Calculated properties

With HSEsol, we obtain for ZrFeNi4 (F-43m) a density of states N(E) averaged over approximately EF ± 0.4 eV of 0.417 states/eV per atom, a spin polarization near the Fermi level of -16.15 % and a largest atomic spin magnetic moment of 3.464 μ_B.
Calculations on Ti6Rh7Al16 (Fm-3m) with optB88-vdW yield a density of states N(E) averaged over approximately EF ± 0.4 eV of 0.573 states/eV per atom.
Calculations on a Si dopant on an O site in RuO₂ (Pa-3) (Si doping level: 6.25%) with MS0 yield a density of states N(E) averaged over approximately EF ± 0.4 eV of 0.478 states/eV per atom.
With DFT-HSE06, we obtain for Sr₂Zn₃Ga₄Si (P-4m2) a density of states N(E) averaged over approximately EF ± 0.4 eV of 0.278 states/eV per atom.
Calculations on Pt substituting for Ir (11-fold site) in Zr2Ir3In2 (R-3m) (16.7% Pt) with HSEsol yield a density of states N(E) averaged over approximately EF ± 0.4 eV of 0.229 states/eV per atom.
With HSE12, we obtain for D019 WIr₃ (P6₃/mmc) a density of states N(E) averaged over approximately EF ± 0.4 eV of 0.396 states/eV per atom.
With DFT (LDA), we obtain for WPt₂ (Immm) a density of states N(E) averaged over approximately EF ± 0.4 eV of 0.509 states/eV per atom.
Calculations on Be substituting for In in antiperovskite Sc3InN (Pm-3m) (1 in 8) with WC yield a density of states N(E) averaged over approximately EF ± 0.4 eV of 0.456 states/eV per atom.
Calculations on a neutral Cu vacancy in AuCuNi₃Sn₂ (P1) (35-atom supercell) with optB88-vdW yield a density of states N(E) averaged over approximately EF ± 0.4 eV of 0.684 states/eV per atom.
With DFT-r2SCAN, we obtain for CoCu3In6 (P3m1) a density of states N(E) averaged over approximately EF ± 0.4 eV of 0.292 states/eV per atom.
With r2SCAN+D3(BJ), we obtain for NbSn₂S₃Se₃ (P3m1) a density of states N(E) averaged over approximately EF ± 0.4 eV of 0.230 states/eV per atom.
With r2SCAN-L, we obtain for CuAg3Sb4 (Cm) a density of states N(E) averaged over approximately EF ± 0.4 eV of 0.438 states/eV per atom.
With DFT-PBEsol, we obtain for Zr₄C₂SO (C2/m) a density of states N(E) averaged over approximately EF ± 0.4 eV of 0.301 states/eV per atom.
With DFT-r2SCAN, we obtain for Ag₄Zn₂Ga₅ (C2/m) a density of states N(E) averaged over approximately EF ± 0.4 eV of 0.297 states/eV per atom.
With DFT-r2SCAN, we obtain for a Mg dopant on a Mn site in MnIr₃ (I4/mmm) (1 in every 8 substituted) a density of states N(E) averaged over approximately EF ± 0.4 eV of 0.777 states/eV per atom, a spin polarization near the Fermi level of 1.88 %, a total spin magnetic moment of the cell of 3.073 μ_B and a largest atomic spin magnetic moment of 3.596 μ_B.
With r2SCAN+SOC, we obtain for ordered Mg₂Sc₃Hf₀.₅Zr₀.₅ (I4/mmm) a density of states N(E) averaged over approximately EF ± 0.4 eV of 0.998 states/eV per atom.
With DFT-PBEsol, we obtain for a neutral Ga-on-Ir antisite in ZrIrGa2 (Cmcm) (32-atom cell) a density of states N(E) averaged over approximately EF ± 0.4 eV of 0.327 states/eV per atom.
With MGGAC, we obtain for Ca₄In₂Ga₂P₃N (I4mm) (remark: doubtful) a density of states N(E) averaged over approximately EF ± 0.4 eV of 0.213 states/eV per atom.
With r2SCAN+rVV10, we obtain for YNiAl₂ (Cmcm) a density of states N(E) averaged over approximately EF ± 0.4 eV of 0.417 states/eV per atom.
With HISS, we obtain for a Mo dopant on a Zr site (8-fold site) in Zr₅Ge₄ (P6₃/mcm) (1 in every 20 substituted) a density of states N(E) averaged over approximately EF ± 0.4 eV of 0.305 states/eV per atom.
Calculations on N substituting for Se (6-fold site) in Ti3Se4 (P63/m) (1 in 16) with BEEF-vdW (remark: doubtful: the average over energy may be far from the value at the Fermi level itself, and can even change the other way) yield a density of states N(E) averaged over approximately EF ± 0.4 eV of 0.632 states/eV per atom.
With DFT-HSE06, we obtain for a W dopant on a Ti site in NiAs-type TiSe (P6₃/mmc) (1 in every 18 substituted) a density of states N(E) averaged over approximately EF ± 0.4 eV of 0.438 states/eV per atom.
With r2SCAN+SOC, we obtain for a neutral Si vacancy in Mg₆La₂Si₃ (P31m) (66-atom supercell) a density of states N(E) averaged over approximately EF ± 0.4 eV of 0.253 states/eV per atom.
Calculations on a neutral Pd vacancy (12-fold site) in CaYPd₅Si₂ (P4/mmm) (36-atom supercell) with DFT-r2SCAN yield a density of states N(E) averaged over approximately EF ± 0.4 eV of 0.447 states/eV per atom.
With rev-vdW-DF2, we obtain for a Cl dopant on a Se site (site 5 of 7) in ordered Hf₀.₇₅Zr₀.₂₅Se₁.₇₅Te₀.₂₅ (P3m1) (1 in every 21 substituted) a density of states N(E) averaged over approximately EF ± 0.4 eV of 0.267 states/eV per atom.
Calculations on delta′-NbN with optB88-vdW yield a density of states N(E) averaged over approximately EF ± 0.4 eV of 0.214 states/eV per atom.
With HISS, we obtain for a neutral Mo vacancy (next to 6 Mo and 2 Ti) in TiMo₈ (I4/mmm) (27-atom supercell) a density of states N(E) averaged over approximately EF ± 0.4 eV of 0.485 states/eV per atom.
Calculations on neutral Ir on the Co site (next to 4 Si) in IrCo₃Si₂ (Pmc2₁) (24-atom supercell) with DFT-r2SCAN yield a density of states N(E) averaged over approximately EF ± 0.4 eV of 0.570 states/eV per atom, a spin polarization near the Fermi level of -34.52 %, a total spin magnetic moment of the cell of 10.06 μ_B and a largest atomic spin magnetic moment of 1.472 μ_B.
With DFT-PBEsol, we obtain for a neutral Pd vacancy (next to 3 Tl and 6 Y) in YPdTl (P31m) (27-atom supercell) a density of states N(E) averaged over approximately EF ± 0.4 eV of 0.631 states/eV per atom.
Calculations on a neutral Sb vacancy (site 3 of 4) in La4Ni3Sb8 (P-4m2) (30-atom cell) with DFT-HSE06 yield a density of states N(E) averaged over approximately EF ± 0.4 eV of 0.476 states/eV per atom.
Calculations on Ag₂SbTe₂Se (Cmc2₁) with DFT-HSE06 yield a density of states N(E) averaged over approximately EF ± 0.4 eV of 0.589 states/eV per atom.
With HISS, we obtain for neutral Ta on the Ru site in Ta₂RuAl₃ (P6₃/mmc) (36-atom supercell) a density of states N(E) averaged over approximately EF ± 0.4 eV of 0.464 states/eV per atom.